amorphous In-Zn oxide (In:Zn = 2:1), In atom (bonded to 5 O; 3.64 Å from the defect) at an O vacancy (charge +2; the missing O was bonded to 2 In and 1 Zn; nearest metals In at 2.4 Å, Zn at 2.6 Å, In at 2.8 Å, In at 3.0 Å and In at 3.1 Å) / r²SCAN (remark: such values missed their lab check, which had only other elements; a learned potential made the glass) / C_Q (e²qQ/h) of ¹¹⁵In -229 MHz / EFG asymmetry parameter η 0.61
amorphous In-Ga-Zn-O (In:Ga:Zn = 3:1:1), O atom (bonded to 2 In and 1 Zn; 3.42 Å from the defect) at interstitial H (charge -1; as a hydroxyl; nearest metals Zn at 2.6 Å, In at 2.9 Å, In at 2.9 Å, Ga at 3.0 Å and In at 3.1 Å) / HSE06 on r2SCAN geometries (remark: such values missed their lab check; a learned potential made the glass; it may ionize in a larger cell; metals trap two of the electrons, and in HSE06 such forms are almost never as stable as charge +1) / ¹⁷O quadrupole coupling C_Q (eQV_zz/h) 5.89 MHz
a-Si2N2O with coverages of 1.7 nm⁻² for NH2, 3.4 nm⁻² for OH and 3.4 nm⁻² for NH, etch step (*N)(*O)2Si(NH2) + H2O(g) → (*N)(*O)2Si(OH) + NH3(g) (H2O replacing NH2), central Si with r(Si–O) = 1.63, 1.64 Å and r(Si–N) = 1.71, 1.72 Å before reaction, scissile bond 1.71 Å, A_cell = 1.18 nm² / HSE06-D3(BJ)//r2SCAN+rVV10 (remark: its edge-sharing tetrahedra may be unusually reactive; one patch of a glass that a learned potential made; one site of one small amorphous model; the surface is metastable, as it has a lower form) / theoretical gap between the highest occupied and lowest unoccupied levels of the thin slab, surface states included, after the step and loss of any gaseous product 5.28 eV / highest occupied energy level of the slab relative to vacuum after the reaction step and removal of any gaseous product -6.68 eV / bottom of the slab's unoccupied states relative to vacuum at the end of the step, with any evolved gas removed -1.40 eV
H-covered Si(001)-2×1, band of the Si-H stretch of SiH bonded to two Si and Sn (one mode per cell) at the reacting site before the step H* + H* → H2(g) (at neighbouring atoms of two dimers in one row (Si-H and Sn-H)), 2.4 nm² cell / r2SCAN+rVV10 (remark: not checked against measurements) / I_IR per cell (E ⊥ surface) 17 km/mol
HNMe2 adsorbed on bare rutile GeO2(110), coverage 0.93 per nm², intact / RPBE-D3//r2SCAN+rVV10 (remark: depends on the slab's thickness) / E_slab+ads − E_slab − E_ads,free -1.96 eV
GaN, N self-interstitial neighboring Sn on the Ga site, charge 0, C1 but nearly Cs symmetry, local vibrational mode: the highest of 4 / HSE06 at r2SCAN's lattice / harmonic vibrational wavenumber 1035 cm-1
H loss from CH2C* to give CHC* and H* on the Al-terminated (110) facet of Al3Ti already carrying 10.7 C adatoms per nm², simulation cell of 1.4 nm² in the surface plane / rev-vdW-DF2 (remark: this method missed its lab check on clean surfaces' barriers; the surface itself rearranges; the layer rearranges into a higher form than its reference, and a lower one may exist; the layer rearranges into a lower form than its reference; the layer has a lower arrangement that the search missed; counts from the reactant's rearranged layer; may include a further rebuilding of the surface) / E_a of the reverse step, with the products adsorbed apart as the reference 0.85 eV
gaseous Cr(CO)5(PH3), name: pentacarbonyl(phosphine)chromium / ωB97M-V without VV10//ωB97X-D3(BJ) / net dipole moment 3.31 D
monoclinic HfO2 [P2_1/c], N on the O site neighboring N on the O site, at O sites with 3 Hf neighbors (average 2.08 Å) and 3 Hf neighbors (average 2.08 Å), spin moment 1 μB in the +3 charge state and 2 μB in the +2 charge state, with the +3 charge state in a metastable structure / HISS (remark: it has rearranged away from the named sites; the spin is unsure; such values missed their lab check) / photon energy of vertical emission on electron capture at charge +3, if radiative 2.70 eV / vertical absorption energy for exciting an electron from the defect at charge +2 to the conduction band 5.68 eV
P on Si's site with added H near the interface of nitrided SiO2 on the polar faces of 4H-SiC, 0.7 Å into 4H-SiC from interface 1, Si face (0001) of 4H-SiC against nitrided SiO2 / HISS (remark: one site in one model; a metastable level in HSE06; its depth differs with its charge; the same calculation in HSE06 missed its lab check) / defect level (+2/+1) above E_V of 4H-SiC 2.35 eV / defect level (+1/0) above E_V of 4H-SiC 0.36 eV
Ru(0001) with 0.25 ML of O in hcp hollows, (2×2), band of the rock of CH3 bonded to Ru (the higher in wavenumber of 2 such; one mode per cell) at the reacting site after the step InMe3 → InMe2* + Me*, lateral cell size 1.0 nm² / rev-vdW-DF2 (remark: not checked against measurements; the product may have lower forms) / I_IR per cell (E ⊥ surface) 0.0 km/mol
monoclinic Ga2O3, Se on the O site, threefold O site, two Ga_oct neighbors, charge +2, off-center Se, free-carrier scattering neglected, 1e20 cm⁻³ defects, directional average / PBEsol (partly with r2SCAN force constants) + T-matrix and Boltzmann transport (remark: the same calculation in r2SCAN missed its lab check on dopants that give free carriers; the defect's scattering is probably a little low) / κ_L at 200 K 16.8 W m-1 K-1 / κ_L at 400 K 9.27 W m-1 K-1 / κ_L at 600 K 6.54 W m-1 K-1
Re_5 cluster on monolayer WS2, lowest-energy non-flat-lying structure / r2SCAN+rVV10 / d_min(Re-Re) in the cluster 2.24 Å / distance to the nearest surface S atom 2.25 Å / cluster net charge from Bader analysis 1.37 e / net Hirshfeld spin moment of the cluster 0.7 Bohr magnetons / energy to detach the cluster from the support with its shape held frozen (positive if bound) 6.03 eV
SiCH3 adsorbate on delta-Ni2Si(100) indexed with b < a < c, Ni termination, precovered with Si at 13.4 nm⁻², simulation cell of 1.05 nm² in the surface plane / rev-vdW-DF2 / shortest Si–Ni bond length between adsorbate and surface 2.25 Å / shortest bond from adsorbate Si to surface Si 2.39 Å / C-H bond length of the adsorbed species 1.10 Å / C-Si bond length of the adsorbed species 1.89 Å
Ag at the Ir(111)/3C-SiC(111) coincidence interface with Si-terminated SiC, solute at the most open of the Ir sites, 0.77 nm² of interface per solute, matching 4:3 surface unit cells, rotated 30°, SiC at 1.9% and 1.9% strain / r²SCAN (remark: not checked against measurements; an idealized interface, with no sites tried inside the SiC) / segregation energy from substitutional solution in bulk iridium (negative when the solute is bound) -0.81 eV
cluster of 6 platinum atoms on the otherwise adsorbate-free (110) face of rutile TiO2, non-reacted adsorption configuration / rev-vdW-DF2 (remark: the same calculation in r2SCAN+rVV10 missed its lab check; depends on the slab's thickness) / energy of the non-flat (heaped or upright) geometry referenced to the flat-lying geometry -0.03 eV
amorphous HfAl2O5, one H2 molecule, at one cell's bottleneck, centred 1.61 Å from the nearest atom of the undisturbed glass, closest contact H to O 1.74 Å / r2SCAN+rVV10 (remark: not checked against measurements; a learned potential made the glass; bonds of the glass change; for the intact gas, which may also react with the glass; one of the path's saddles is unconfirmed, so the barrier may be too low) / energy barrier for permeation from the gas phase to the highest saddle point on the most favourable path through the glass 2.25 eV / diffusion barrier (highest point on the lowest-barrier path through the glass, relative to the lowest-energy site) 2.02 eV / ZPVE contribution to the permeation energy barrier 0.21 eV
InGaZnO4 [P2/m], W on In's site next to a vacancy of Ga, with its cations ordered, on the In site with 6 O neighbours at a mean 2.19 Å, net spin 2 μB at charge +2 and 1 μB at charge +1 / HISS (remark: such barriers missed their lab check, and real ones can be far lower) / Marcus barrier for electron capture in charge state +2 0.43 eV / hole capture barrier from Marcus theory (initial charge state +1) 0.00 eV
nitrogen-containing SiO2 on the (001) surface of silicon, Si atom (bonded to 1 O at 1.64 Å, 1 N at 1.74 Å and 2 Si at 2.34 to 2.36 Å; bonded to the added O; 1.2 Å into the Si from the interface) at a regular Si-Si bond with added O (charge 0; 1.1 Å into the Si from the interface) in a stack / PBEsol ΔSCF on HSE06 geometries (remark: atoms' shifts narrowly missed their lab check; one small model of the interface; the frozen core made Si's shifts 12% too large in test molecules) / defect-induced shift in the Si 2p binding energy of the same atom 0.57 eV / Si 2p chemical shift due to initial-state effects, relative to the same atom in the defect-free system 0.19 eV / core-hole screening contribution to the Si 2p shift with respect to the same atom in the absence of the defect 0.38 eV
zinc-blende GaP [F-43m], Ga on P's site, net spin 3 μB at charge +1 and 2 μB at charge 0 / HSE (remark: the spin is unsure) / (+/0) thermodynamic transition level above the valence band edge 0.45 eV / (+/0) thermodynamic transition level below the conduction band edge 1.80 eV
amorphous In-Ga-Zn oxide (In:Ga:Zn = 2:1:3), Zn atom (bonded to 4 O; 3.88 Å from the defect) at interstitial H (charge -1; as a hydroxyl; nearest metals Zn at 2.5 Å, Zn at 2.5 Å, In at 2.7 Å, Ga at 2.7 Å and Zn at 3.2 Å) / r²SCAN (remark: not checked against measurements; a learned potential made the glass; it may ionize in a larger cell; metals trap two of the electrons, and in HSE06 such forms are almost never as stable as charge +1; without the cell's charged background, about 0.2 eV higher per unit of positive charge; with the core hole its sign may differ) / initial-state Zn 1s binding energy relative to the average for zinc in the defect-free film 0.19 eV / Zn 1s binding energy shift in the initial-state approximation, relative to the same atom without the defect -0.04 eV
aqueous Si(SiH3)3-H + H2O reaction (Si-H cleavage, Si cluster model), in water alone, 1 additional explicit solvent water, direct route with no adduct / r2SCAN-D4/SMD//B3LYP-D4 (remark: this method missed its lab check) / effective activation Gibbs energy at 25 °C (maximum rise above the lowest preceding minimum, reactants included) 154.4 kJ/mol / log10 of the reaction rate per bond in 1/s from the Eyring equation for pure water at 25 °C -14.3
wurtzite ZnO with aluminum substituted on 4.17% of cation sites and a compensating cation-vacancy concentration of 2.08% of cation sites, stress-free, Zn45Al2O48 SQS supercell, one configuration / r2SCAN+rVV10 (remark: not checked against measurements) / static dielectric constant perpendicular to c at fixed strain 8.67 / static dielectric constant along c at fixed strain 9.42
rhombohedral LaAlO3 [R-3c], Li on the La site, atoms exchanged with reservoirs of the pure elements / HSE (remark: a hybrid suits this metal reservoir poorly; not checked against measurements) / midgap formation energy 5.18 eV / thermodynamically stable charge state at E_F = E_VBM + E_g/2 -2 e / formation energy E_f of the defect with charge 0 for a Fermi level at the top of the valence band 9.19 eV / formation energy E_f of the defect with charge -2 for a Fermi level at the top of the valence band 10.66 eV
uncovered, distorted (100) face of TaN in its cubic phase, Si atom (bonded to 3 H and N) of intact adsorbed trisilylamine, adsorbate coverage of 0.65 per nm² / r2SCAN ΔSCF on r2SCAN+rVV10 geometries (remark: not checked against measurements; the thin slab distorts; the surface is metastable, as it has a lower form; the slab is probably too thin, so it may be 0.4 eV off; at best metastable, as a reacted form is lower; a bond of the surface opens) / ΔBE(Si 2p3/2) vs. Si bonded to 3 H and N in SiH3(NSi2H6)(g) (adsorbate-free surface work function added) -2.20 eV / initial-state part of the Si 2p3/2 shift (relative to Si bonded to 3 H and N in gaseous SiH3(NSi2H6), after adding the adsorbate-free surface's work function) 0.16 eV / final-state (screening) part of the Si 2p3/2 shift (relative to Si bonded to 3 H and N in gaseous SiH3(NSi2H6), after adding the adsorbate-free surface's work function) -2.36 eV
gas-phase insertion NbH3Cp2 + SiCl2 → NbH2(SiHCl2)Cp2 / PBE0-D3(BJ)//ωB97X-D3(BJ) (remark: the same calculation in ωB97M-V missed its lab check on transition metals' reaction enthalpies) / ΔH of reaction at 298 K -240.6 kJ/mol
the reaction AlCl* + H* → Al* + HCl* on Al/Cu-terminated η2-CuAl(001) (axes b < c < a) / optB88-vdW//rev-vdW-DF2 (remark: this method puts whole depositions too far uphill) / reaction energy with each species adsorbed separately 1.66 eV
θ-Al2O3 [C2/m], F on the O site neighboring F on the O site, charge -1, spin 1/2, on the O site with 3 Al at a mean 1.83 Å and the O site with 3 Al at a mean 1.79 Å, about C1 symmetry, nucleus: F with 3 Al at 1.96 to 2.02 Å and 1 F at 2.14 Å, part of the defect, 1.98 Å from the atom with the most spin / HSE / Voronoi spin population of the atom 0.027 electrons / l = 0 projected spin population in the atom's PAW sphere 0.002 electrons / spin-up minus spin-down p occupation in the atom's PAW sphere 0.008 electrons
m-ZrO2, Zn on the Zr site, in the q = -2 charge state / PBEsol (partly with r2SCAN force constants) + T-matrix (remark: not checked against measurements; the defect's scattering is probably a little low; a charged defect's resonance can depend on the cell's size; the host's anharmonic force constants fit less well than usual) / lowest phonon resonance frequency (sharp or broad resonance) in the scattering phase shifts 2.6 THz
gaseous SiCl3(dmae), name: trichloro(2-dimethylaminoethoxy)silane / G0W0@ωB97X-D3(BJ)//ωB97X-D3(BJ) / negative of the energy of occupied level 1 relative to vacuum, counted from the highest, degenerate levels grouped 9.0 eV / negative of the energy of occupied level 2 relative to vacuum, counted from the highest, degenerate levels grouped 11.3 eV / negative of the energy of occupied level 3 relative to vacuum, counted from the highest, degenerate levels grouped 11.4 eV / negative of the energy of occupied level 4 relative to vacuum, counted from the highest, degenerate levels grouped 11.7 eV / negative of the energy of occupied level 5 relative to vacuum, counted from the highest, degenerate levels grouped 12.0 eV / negative of the energy of occupied level 6 relative to vacuum, counted from the highest, degenerate levels grouped 12.1 eV
hexagonal La2O3, Sr on the La site neighboring Si on the La site, charge +1, spin 1/2, about C1 symmetry, nucleus: La with 7 O at 2.34 to 2.77 Å, 2.77 Å from the atom with the most spin / HSE (remark: a lower, rearranged state exists; the isotropic part lacks core polarization) / isotropic part of the ¹³⁹La hyperfine tensor -13.1 MHz / ¹³⁹La dipolar hyperfine term A_dip (A∥ = A_iso + 2A_dip) -0.93 MHz
Si0.5Ge0.5(100)-(2 × 1) with singly H-capped dimer atoms and 4.9 × 10¹⁴ cm⁻² of H replaced by Cl, recoil ejection of SiCl from the surface, recoil: 7.965 eV to whole SiCl, direction: outward normal, Si-Ge bonds to surface: 3, depth of group's Si below highest atom: 2.03 Å, cell: 1.22 nm², temperature: 0 K, one trajectory / r2SCAN molecular dynamics / local moment μ(SiCl) (within atomic spheres, t = 120.3 fs) 0.17 Bohr magnetons / local moment μ(SiCl) (within atomic spheres, t = 148.9 fs) 0.21 Bohr magnetons / local moment μ(SiCl) (within atomic spheres, t = 181.9 fs) 0.25 Bohr magnetons